Simulation summary

At the HSE06 on r2SCAN geometries level, a Zn atom (bonded to 4 O; to 5 O without the defect; 3.74 Å from the defect) at an O vacancy (charge +2; the missing O was bonded to 1 Ga and 2 Zn; nearest metals Zn at 2.1 Å, Zn at 2.3 Å, Ga at 2.9 Å, Zn at 3.1 Å and Zn at 3.2 Å) in amorphous oxide with a metal composition of In:Ga:Zn = 1:1:4 (remark: such values missed their lab check; a learned potential made the glass; the sign means little, as η is near 1) shows a ⁶⁷Zn quadrupole coupling constant (C_Q) of 22.2 MHz.

At the DD-PBE0 on HSE06 geometries level, a Ca–Fe defect pair (CaGa–FeGa) in wurtzite gallium(III) nitride (charge 0, spin 2, about Cs symmetry, nucleus: Ga with 4 N at 1.93 to 1.98 Å, 3.13 Å from the atom with the most spin, mean of 2 alike) (remark: the isotropic part lacks core polarization) shows a ⁶⁹Ga isotropic hyperfine coupling of 10.2 MHz and a b(⁶⁹Ga) (axial hf term, A∥ = a + 2b) of 0.78 MHz.

At the DD-r2SCAN level, an interstitial N atom (Nᵢ) in ordered Hf₀.₅Zr₀.₅O₂ [Pc] (total magnetization (μB): 1 for q = +4, 0 for q = +3, metastable minimum for q = +3) (remark: one charge is never the lowest (negative U); an unsure charge correction; such values missed their lab check) shows a vertical emission energy for radiative electron capture at charge state +4 of 3.34 eV.

At the DD-RSH-CAM level, Nb replacing Ge (NbGe) in alpha-germanium monoselenide (remark: less sure for a partly filled d or f shell; a charge may not be stable) shows a trap level Et − Ev (2+/+) of 0.10 eV, a trap depth Ec − Et (2+/+) of 1.21 eV, a trap level Et − Ev (0/-) of 1.23 eV and a trap depth Ec − Et (0/-) of 0.07 eV.